First-principles data

r2SCAN meta-GGA predicts that an O atom (bonded to 1 In and 2 Ga; 2.83 Å from the defect) at an O vacancy holding one H (charge +1; as H on metal; the missing O was bonded to 2 In, 1 Ga and 1 Zn; nearest metals Zn at 2.1 Å, Ga at 2.2 Å, In at 2.6 Å, In at 2.7 Å and Ga at 3.3 Å) in low-density amorphous structure of InGaZnO4 at 4.75 grams per cubic centimetre (remark: such values missed their lab check; a learned potential made the glass) has a NQCC C_Q for ¹⁷O of 3.52 MHz and an EFG asymmetry parameter η of 0.32.